DFT results

## amorphous HfSiO4, reaction Hf-O + H2S → Hf-SH + H-O of one molecule with one Hf-O bond, at one 2.07 Å bond picked as typical, with the attacked Hf bonded to 6 O, and the leaving O to 1 Si and 2 Hf at angles of 100° and 141° to the bond, before the molecule comes
r2SCAN+rVV10 results
remark: a learned potential made the glass
Bader charge on the attacked Hf atom: 2.69 e
AIM charge on the departing oxygen atom: -1.43 e

## amorphous phase of Hf$_2$Si$_2$O$_5$N$_2$, reaction Hf-O + HCl → Hf-Cl + H-O of one molecule with one Hf-O bond, at one 2.22 Å bond picked as typical, with the attacked Hf bonded to 4 O and 2 N, and the leaving O to 1 Si and 2 Hf at angles of 93° and 135° to the bond, before the molecule comes
r2SCAN+rVV10 results
remark: a learned potential made the glass
Bader charge on the attacked Hf atom: 2.60 e
AIM charge on the departing oxygen atom: -1.51 e